orthorhombic SrHgPBr (space group #25) by PBE+D3(BJ) → cell volume per atom 29 A^3/atom
monoclinic SbGa₇PAs₇ (space group #8) by GFN1-xTB (tight binding) → cell volume per atom 23 A^3/atom